DFT results

When Mg2PtLi (P6_3/mmc) is calculated with DFT (LDA), the average DOS within approximately ±0.2 eV of the Fermi level is 0.394 states/eV per atom.

We ran vdW-DF-C09 on FeNbO4 (I-4m2) (remark: not the ground state; doubtful) and found that its average DOS within approximately ±0.2 eV of the Fermi level is 0.436 states/eV per atom and its spin polarisation near the Fermi level is -35.41 %.

When PtPdSi2 (Pmn2_1) (-1% biaxial strain parallel to (010)) is calculated with TPSS, the average DOS within approximately ±0.2 eV of the Fermi level is 0.268 states/eV per atom.

When CoAuCuIn (F-43m) (-3.6% biaxial (110) strain at constant perpendicular cell length) is calculated with DFT (LDA), the average DOS within approximately ±0.2 eV of the Fermi level is 0.647 states/eV per atom, the mean Fermi speed is 4.789 10⁵ m/s and the E_strained − E_unstrained is 54.75 meV per atom.